UAu2Al (Pnma): theory against experiment

### Band gap
| source | value | notes |
|---|---|---|
| DFT (PBE) | 0.00 eV | calculated |
| r2SCAN meta-GGA | 0.00 eV | calculated |
| lab | 0 eV | YPd2Si type, a metal, no gap |